First-principles data

formula & symmetry & method & remark & result \\
\hline
LaScMgZn & P4mm, no. 99 & r²SCAN & - & permittivity at 633 nm (ε1) -8.8; permittivity at 633 nm (ε2) 21 \\
Ca3NS & C2/c & r²SCAN & - & mean Bader charge (Ca) 1.32 e; mean Bader charge (N) -2.09 e; mean Bader charge (S) -1.57 e \\
Ba$_8$PtIn$_2$ & C2/m, no. 12 & r²SCAN & - & mean Bader basin volume (Ba) 37.9 Å³; mean Bader basin volume (Pt) 50.8 Å³; mean Bader basin volume (In) 62.9 Å³ \\
Sm$_6$NiBr$_{10}$ & P-1, no. 2 & r2SCAN+rVV10 & 4f levels left out & energy above hull 0.0 meV/atom; density 5.41 g/cm³ \\
Cu$_2$CoO$_4$ & Fd-3m, no. 227 & r2SCAN+U & - & plasma frequency 0.29 eV; rms Fermi velocity 1.35 ×10⁵ m/s; resistivity times mean free path 898 ×10⁻¹⁶ Ω m²; spin polarisation of current -51 % \\
C$_{22}$H$_{16}$Cd$_2$N$_6$O$_8$ & P-1, no. 2 & r2SCAN+rVV10 shifted to the HSE06 gap & - & onset of direct absorption at 1 per μm 2.93 eV; calculated onset above band gap 0.12 eV; onset of direct absorption at 10 per μm 3.09 eV; direct absorption at 589 nm 0.00 per μm; efficiency of an ideal solar cell 0.5 μm thick by direct absorption 4.5 % \\
ZnNb$_4$Te$_8$ & F-43m, no. 216 & r2SCAN+rVV10 & - & shear modulus 33.9 GPa; Young's modulus 85.2 GPa; Poisson ratio 0.26; density 6.91 g/cm³; hydrostatic bulk modulus 58.6 GPa; universal anisotropy index 0.05 \\
PrBi & P4/mmm, no. 123 & r2SCAN+rVV10 & - & electrons per atom (filled shells, Pr 5d) 2.2; band centre from the Fermi level (filled shells, Pr 5d) -1.98 eV; electrons per atom (filled shells, Bi 6s) 1.7; band centre from the Fermi level (filled shells, Bi 6s) -10.95 eV; electrons per atom (filled shells, Bi 6p) 3.5; band centre from the Fermi level (filled shells, Bi 6p) -2.56 eV \\